Calculated properties

Formula, Space group, expt., Method, Remark, Energy of formation [eV per atom]
trigonal Fe6Co5Ni, P-3m1, -, SOGGA, doubtful: it includes the strain energy of another functional's geometry, 0.00
monoclinic CaV2O6, C2/c, "CaV2O6 (C2/m): formation enthalpy -2329.3 kJ/mol (single crystal, 298 K)", PBEsol, -, -2.65
tetragonal V5CrPd2, P-4m2, -, rev-vdW-DF2, doubtful, -0.08
tetragonal TiVAl2, P4/mmm, -, HSE06, doubtful: it includes the strain energy of another functional's geometry, -0.38
orthorhombic Ag5Au3Al6, Amm2, -, mBEEF, doubtful: it includes the strain energy of another functional's geometry, -0.29
TiIr3, P63/mmc, -, PET-MAD-S 1.6 (machine-learned potential), -, -0.77
CaPdSnGe, Cmc21, -, LDA, doubtful: it includes the strain energy of another functional's geometry, -0.70
monoclinic La2Pd5Pt3Al6, Pm, -, PBEsol, -, -0.92
monoclinic Fe2SN3, Pm, -, HSE06, doubtful: it relaxed to a cell whose proportions differ from the given one's by over 8%, 0.39
Al3Ga2NP4, Imm2, -, r2SCAN, -, -0.63
monoclinic Ba2Ir2S3O, Pm, -, vdW-DF-cx, -, -1.34
monoclinic BaAg3Sb2, C2/m, -, MACE-MPA-0 (machine-learned potential), -, -0.40